DFT results

compound; symmetry; case; method; remark; result
Al0.25Ga0.75N(0001) with an overlayer of Al2O3; -; "Al atom (bonded to 1 H at 1.69 Å and 4 O at 1.80 to 1.88 Å; bonded to the added H; 1.7 Å into the amorphous Al2O3 from the interface at the Ga face (0001) of Al0.25Ga0.75N) at interstitial H (charge -1; 0.3 Å into the amorphous Al2O3 from the interface at the Ga face (0001) of Al0.25Ga0.75N) in a stack"; HSE06 ΔSCF; "atoms' shifts narrowly missed their lab check; one small model of the interface; the glass has partly ordered; the frozen core made Al's shifts 12% off in test molecules"; defect-induced shift in the Al 2p binding energy of the same atom -1.03 eV
amorphous Al2O3 film on a β-Ga2O3(-201) substrate; -; "Al atom (bonded to 4 O at 1.78 to 1.86 Å; 1.7 Å from the defect's centre; 3.0 Å into the amorphous Al2O3 from the interface) at an O vacancy (charge +2; 1.9 Å into the amorphous Al2O3 from the interface) in a stack"; PBEsol ΔSCF on HSE06 geometries; "atoms' shifts narrowly missed their lab check; one small model of the interface; the glass has partly ordered; the frozen core made Al's shifts 12% off in test molecules"; "defect-induced shift in the Al 2p binding energy of the same atom 0.97 eV; ΔE_B^initial(Al 2p) vs. the same atom without the defect 0.96 eV; final-state term of ΔE_B(Al 2p) relative to the same atom in the defect-free model 0.01 eV"
HfZrO4; Pc; Al on Zr's site next to F on O's site, polar orthorhombic phase, Hf and Zr in alternate (001) planes, charge -2, on the O site with 2 Zr at 2.04 to 2.16 Å and 1 Hf at 2.13 Å, atom: Al with 5 O at 1.90 to 1.99 Å and 1 F at 1.92 Å, part of the defect; r2SCAN ΔSCF; such values missed their lab check, which had only other elements; "Al 2p core-level binding energy shift relative to substitutional Al on the Hf site in charge state -1 0.04 eV; initial-state contribution to the Al 2p core-level shift relative to substitutional Al on the Hf site in charge state -1 -0.02 eV; final-state screening term in ΔE_B(Al 2p) relative to Al_Hf(q = -1) 0.06 eV"
Ti3AlC(001)/m-HfO2(001)/Ti3AlC(001) stack; -; "Al atom (bonded to 1 O at 1.86 Å and 7 Ti at 2.79 to 3.07 Å; bonded to the added O; in the electrode's outer plane) at interstitial O (1.9 Å into the monoclinic HfO2(001) from the electrode's outer plane) in a stack"; PBEsol ΔSCF on r2SCAN geometries; "atoms' shifts narrowly missed their lab check; one small model of the interface; the stack's own moments are left out; the frozen core made Al's shifts 12% off in test molecules"; "defect-induced shift in the Al 2p binding energy of the same atom 0.55 eV; ΔE_B^initial(Al 2p) vs. the same atom without the defect 0.31 eV; final-state term of ΔE_B(Al 2p) relative to the same atom in the defect-free model 0.24 eV"
bixbyite Y2O3; -; Al_Y–Ca_Y complex, charge -1, on the Y site with 6 O at 2.25 to 2.33 Å, atom: Al with 4 O at 1.85 to 1.88 Å, part of the defect; r2SCAN ΔSCF; such values missed their lab check, which had only other elements; "Al 2p core-level binding energy shift relative to substitutional Al on the Y site in charge state 0 -0.39 eV; initial-state contribution to the Al 2p core-level shift relative to substitutional Al on the Y site in charge state 0 -0.41 eV; final-state screening term in ΔE_B(Al 2p) relative to Al_Y(q = 0) 0.02 eV"
GaN(0001) with an overlayer of Al2O3; -; "Al atom (bonded to 4 O at 1.76 to 1.81 Å; 2.3 Å from the defect's centre; 4.7 Å into the amorphous Al2O3 from the interface at the Ga face (0001) of GaN) at interstitial H (charge +1; 2.6 Å into the amorphous Al2O3 from the interface at the Ga face (0001) of GaN) in a stack"; HSE06 ΔSCF; "atoms' shifts narrowly missed their lab check; one small model of the interface; the glass has partly ordered; the frozen core made Al's shifts 12% off in test molecules"; defect-induced shift in the Al 2p binding energy of the same atom 0.94 eV